Simulation summary

α-stannous pyrophosphate, -1% equibiaxial strain in (001); MACE-MPA-0 (machine-learned potential); strain energy per atom 0.654 meV per atom; average in-plane stress (tensile positive) -0.643 GPa
tetragonal Al₃LaPt [I4mm, No. 107]; DFT (r2SCAN) (remark: without LO-TO splitting); ω_max(Γ) 332 cm^-1
Bi₃SbSe₆, two-dimensional (2D) nanosheet; DFT-PBE; computed bandgap energy 0.71 eV
orthorhombic Ag₃Ga₄ [Amm2, No. 38]; PET-MAD-S 1.6 (machine-learned potential); V/N 17.5 Å3/atom
monoclinic Ge₂O₆Sn [C2, No. 5], +2% equibiaxial strain in (010); PBE0@PBE; computed bandgap energy 5.07 eV
trigonal CGe₂Sn₉ [P3m1, No. 156]; PET-MAD-S 1.6 (machine-learned potential); V/N 30.0 Å3/atom
cubic AgLaO₆PbTe [F-43m, No. 216]; MACE-MPA-0 (machine-learned potential); softest optical mode frequency at q = 0 (negative if unstable) -245.5 cm^-1
ZrHfCN [R3m]; MS2 (remark: doubtful: it includes the strain energy of another functional's geometry); heat of formation -1.47 eV/atom